First-principles data

1. the reaction RhCl(PF3)2* → Rh(PF3)2* + Cl* on Rh(211) precovered with 11.2 B per nm², 1.78 nm² cell: optB88-vdW//rev-vdW-DF2 (remark: the same calculation in rev-vdW-DF2 missed its lab check on clean surfaces' barriers; the surface itself rearranges; only an estimate, as no saddle converged) ETS relative to the gas-phase reactant -3.79 eV
2. reaction Ir(cod)(Cp)* → Ir(cyclo[CCH2CH2CHCHCH2CH2CH])(Cp)* + H* on Ir(111) precovered with 1.2 (Cp) per nm², 1.61 nm² cell, cod: 1,5-cyclooctadiene: optB88-vdW//rev-vdW-DF2 (remark: the same calculation in rev-vdW-DF2 missed its lab check on clean surfaces' barriers; any barrier to entering the layer is left out) ETS relative to the gas-phase reactant -0.45 eV
3. the reaction HCHO* → HCO* + H* on Mo(110) precovered with 1.1 PhMe per nm², 1.75 nm² cell: rev-vdW-DF2 (remark: this method missed its lab check on clean surfaces' barriers; any barrier to entering the layer is left out) ETS relative to the gas-phase reactant -2.01 eV
4. the reaction SiH(CH3)3* → Si(CH3)3* + H* on Ru(0001) precovered with 5.9 Cl per nm², 1.02 nm² cell: r2SCAN+rVV10//rev-vdW-DF2 (remark: the same calculation in rev-vdW-DF2 missed its lab check on clean surfaces' barriers; any barrier to entering the layer is left out) ETS relative to the gas-phase reactant -0.68 eV